DFT results

| compound | symmetry | case | functional | result |
|---|---|---|---|---|
| CdSnSe2 | P-6m2 | - | r2SCAN+rVV10 | length of lattice vector a 4.201 angstrom; lattice parameter c 17.75 angstrom; density ρ 4.763 g/cc; nearest-neighbor distance averaged over all atoms 2.662 angstrom; shortest Se–neighbor distance in the first coordination shell 2.530 angstrom; longest Se bond length in the first coordination shell 2.925 angstrom |
| ordered Sn₀.₅Ge₀.₅Se | Pmc2₁, orthorhombic | under biaxial strain of +1.5% in the (001) plane | rev-vdW-DF2 | length of lattice vector a 4.091 angstrom; lattice constant b 4.514 angstrom; lattice parameter c 11.22 angstrom; density ρ 5.596 g/cc; nearest-neighbor distance averaged over all atoms 2.642 angstrom; shortest Se–neighbor distance in the first coordination shell 2.554 angstrom |
| MnS₂O₆ | P2₁/c, monoclinic | - | PBE+U | length of lattice vector a 5.132 angstrom; lattice constant b 9.011 angstrom; lattice parameter c 6.487 angstrom; cell angle beta (conventional cell) 116.0 ° |
| MgInB₂C₂ | Pmm2, orthorhombic | - | GGA-PBEsol | length of lattice vector a 2.649 angstrom; lattice constant b 5.291 angstrom; lattice parameter c 4.977 angstrom; density ρ 4.399 g/cc; nearest-neighbor distance averaged over all atoms 1.909 angstrom |